DFT results

r2SCAN+rVV10 with HSE06 band edges run on galena (PbS) in Fm-3m, No. 225, H_S defect, with the pure elements as reservoirs (remark: not checked against measurements) finished: formation energy with Fermi level in mid gap = 2.33 eV, most stable charge with Fermi level in mid gap = 1 e
rev-vdW-DF2 with HSE06 band edges run on AlSb in F-43m, Cd on Al's site, with the pure elements as reservoirs (remark: not checked against measurements) finished: formation energy with Fermi level in mid gap = 0.63 eV, most stable charge with Fermi level in mid gap = -1 e
HSE06 hybrid DFT run on BiSbTe3 in P2/m, No. 10, Cu_Bi defect, an ordered alloy, with the pure elements as reservoirs (remark: an unsure finite-size correction; not checked against measurements) finished: formation energy with Fermi level in mid gap = 0.28 eV, most stable charge with Fermi level in mid gap = -2 e, formation energy with Fermi level at valence band top (charge -2) = 0.92 eV
rev-vdW-DF2 with HSE06 band edges run on Zn4SeS3 in P-43m, No. 215, Ar_i defect, an ordered alloy, with the pure elements as reservoirs (remark: a lower state may be missing; not checked against measurements) finished: formation energy with Fermi level in mid gap = 4.29 eV, most stable charge with Fermi level in mid gap = 0.00 e